According to transition-state theory on rev-vdW-DF2//r2SCAN+rVV10, the reaction NH2* + BuSH → SBu* + NH3 (BuSH = butanethiol) on α-cristobalite SiO2(101) with 4.9 NH2 per nm² (1.63 nm² cell, gas at 10 Pa) (remark: this method missed its lab check on sticking probabilities; a higher saddle may lie on the way; the slab has a lower form; the surface is metastable, as it has a lower form) has a lg(r_net / s⁻¹) per site, competing pathways excluded, T = 150 °C of -8.0, a lg(r_net / s⁻¹) per site, competing pathways excluded, T = 250 °C of -6.9, a lg(r_net / s⁻¹) per site, competing pathways excluded, T = 350 °C of -6.1 and a lg(r_net / s⁻¹) per site, competing pathways excluded, T = 450 °C of -5.6.